DFT results

DFT-HSE06 gives AgMnSe$_{4}$SnZn [C2] a volume of 27.2 Å³/atom. DFT-PBEsol gives the W-Rh compound WRh$_{5}$ [P$\bar{6}$2m] a volume of 13.8 Å³/atom. DFT-r2SCAN predicts that the Mo-W-Pt compound MoW$_{3}$Pt$_{4}$ [Fmm2] has a volume of 15.3 Å³/atom. DFT-r2SCAN gives LiCaAs (lithium calcium arsenide) [P4/nmm] a volume of 20.7 Å³/atom. r2SCAN+rVV10 predicts that Ca$_{2}$AlTaO$_{6}$ (calcium aluminum tantalum oxide) [P2$_{1}$/c] has a volume of 11.0 Å³/atom. PBEsol+D3 gives BeCdSn2P4 [I-4] a volume of 21.7 Å³/atom. DFT-PBEsol gives Pd$_{2}$PtF$_{9}$ (palladium platinum fluoride) [P321] a volume of 16.3 Å³/atom. DFT-PBEsol predicts that the Y-Ag-Zn compound Y$_{3}$AgZn$_{2}$ [P4/mmm] has a volume of 22.1 Å³/atom. PET-OMat-S (machine-learned potential) gives Ti2Co2Pd [P4/mbm] a volume of 13.6 Å³/atom. PET-OMAD-S (machine-learned potential) predicts that Ag5In2Sn2 [P-1] has a volume of 20.1 Å³/atom. r2SCAN+rVV10 gives RhNi$_{3}$Se$_{8}$ (rhodium nickel selenide) [P$\bar{3}$m1] a volume of 18.5 Å³/atom. DFT-r2SCAN predicts that InGaAl2N4 [C2/m] has a volume of 9.7 Å³/atom. DFT-PBEsol gives the Zr-Fe-Sn compound Zr$_{6}$FeSn$_{2}$ [P$\bar{6}$2m] a volume of 20.7 Å³/atom. DFT-PBEsol predicts that HfC2 [Cmmm] has a volume of 10.0 Å³/atom. PET-OMat-S (machine-learned potential) predicts that Ca3Au6Si2Ge4 [Fmm2] has a volume of 20.6 Å³/atom. DFT-PBEsol gives B$_{2}$La$_{3}$N$_{4}$ [Immm] a volume of 13.8 Å³/atom.